| compound | symmetry | system | method | remark | result |
|---|---|---|---|---|---|
| C40 niobium disilicide | No. 180 | point defect Sc_Nb, x_Sc = 16.7% | DFT (LDA) | - | density of states within about 0.4 eV of the Fermi level 0.278 states/eV per atom |
| monoclinic Zr3NbSi4C8 | No. 6 | - | OFR2 | - | density of states within about 0.4 eV of the Fermi level 0.226 states/eV per atom |
| tetragonal Ti3B2 | No. 127 | point defect C_i^{0}, 30-atom supercell | DFT-PBEsol | - | density of states within about 0.4 eV of the Fermi level 0.850 states/eV per atom |
| orthorhombic Pt5Zn2Al | No. 55 | point defect Au_Pt (next to 1 Al, 7 Pt and 4 Zn), 1 in every 20 substituted | DFT-PBEsol | - | density of states within about 0.4 eV of the Fermi level 0.342 states/eV per atom |
| cubic V6AlSn | No. 200 | point defect Ga_Al, 1 in every 4 substituted | SOGGA | - | density of states within about 0.4 eV of the Fermi level 1.401 states/eV per atom; spin polarisation near the Fermi level -7.64 %; net spin moment of the cell 5.719 μB; largest spin moment on one atom 0.206 μB |
| cubic TbCu4In | No. 216 | point defect Y_Tb, 1 in every 4 substituted | PBEsol+SOC | - | density of states within about 0.4 eV of the Fermi level 0.890 states/eV per atom; net spin moment of the cell 17.83 μB; largest spin moment on one atom 5.686 μB; largest orbital moment on one atom, in size 1.866 μB |
| PdTe2 | P-3m1 | - | DFT (LDA) | - | density of states within about 0.4 eV of the Fermi level 0.465 states/eV per atom |
| GdH3 | P-3c1 | neutral H vacancy (9-fold site), 24-atom cell | hybrid DFT (HSE06) | - | density of states within about 0.4 eV of the Fermi level 0.028 states/eV per atom; net spin moment of the cell 43 μB; largest spin moment on one atom 6.958 μB |
| trigonal AgCu3Al6 | No. 156 | point defect Pb_Al (site 2 of 6), 1 in every 18 substituted | optB88-vdW | - | density of states within about 0.4 eV of the Fermi level 0.315 states/eV per atom |
| YPdSn | P31m | neutral Sn-on-Pd antisite (next to 3 Sn and 6 Y), 27-atom cell | hybrid DFT (HSE06) | - | density of states within about 0.4 eV of the Fermi level 0.296 states/eV per atom |
| Cu2SiSe4 | I-42m | - | r²SCAN+D4 | - | density of states within about 0.4 eV of the Fermi level 0.662 states/eV per atom |
| rhombohedral Sc2SbSe | No. 166 | point defect Mo_Sc, 1 in every 14 substituted | DFT-PBEsol | - | density of states within about 0.4 eV of the Fermi level 0.450 states/eV per atom |
| orthorhombic Ta3GeN | No. 63 | point defect Bi_Ge, 1 in every 6 substituted | hybrid DFT (HSE06) | - | density of states within about 0.4 eV of the Fermi level 0.325 states/eV per atom |
| tetragonal TiAu4Zn3 | No. 123 | - | DFT (r2SCAN) | - | density of states within about 0.4 eV of the Fermi level 0.463 states/eV per atom |
| cubic LaYIrZn | No. 216 | point defect Ba_La, 1 in every 8 substituted | DFT (r2SCAN) | - | density of states within about 0.4 eV of the Fermi level 0.549 states/eV per atom |
| monoclinic Y6C2N | No. 12 | point defect V_C^{0}, 36-atom supercell | DFT (r2SCAN) | doubtful: the average over energy may be far from the value at the Fermi level itself, and can even change the other way | density of states within about 0.4 eV of the Fermi level 0.762 states/eV per atom |